{"compound": "amorphous As23S77", "method": "r²SCAN+rVV10", "remark": "a learned potential made the glass", "cv (harmonic, 100 K) [kJ/(kg K)]": 0.322, "cv (harmonic, 150 K) [kJ/(kg K)]": 0.413, "cv (harmonic, 200 K) [kJ/(kg K)]": 0.470, "cv (harmonic, 250 K) [kJ/(kg K)]": 0.506, "cv (harmonic, 300 K) [kJ/(kg K)]": 0.529, "cv (harmonic, 400 K) [kJ/(kg K)]": 0.555}